Calculated properties

compound; symmetry; system; method; remark; result
AgHg3; Pmm2, No. 25; -; GGA-PBEsol; -; softest optical mode frequency at q = 0 (negative if unstable) 25.13 cm^-1
C10H14O4Pt; P-1, No. 2; at 2 GPa; DD-RSH-CAM; -; theoretical minimum vertical band gap 5.298 eV
BaNi2Ru3; P6/mmm, No. 191; -; PET-OMat-S (machine-learned potential); -; E_f 0.40 eV per atom
CaO7Pr2Sc2; I4/mmm, No. 139; -; r2SCAN meta-GGA; doubtful: it includes the strain energy of another functional's geometry; E_f -3.60 eV per atom
Al2SeSi; I-42d, No. 122; at 4 GPa; GW (G0W0@HSE06); -; theoretical minimum vertical band gap 2.099 eV
Hf2SnGeO8; I-4m2; +0.75% shear strain between [110] and [001]; GGA-PBEsol; -; "energy relative to the unstrained structure 0.140 meV atom⁻¹; τ 0.492 GPa"
Al4Co2CuRu; I4/mmm, No. 139; -; PET-OMat-S (machine-learned potential); -; "GH 88.26 GPa; VRH-averaged elastic modulus E 224.7 GPa; c11 283.2 GPa; c12 82.21 GPa; c13 136.9 GPa; c33 207.8 GPa"
Ca2ZnO3; P-3m1; -; DFT-LDA; -; electron effective mass 0.38 m₀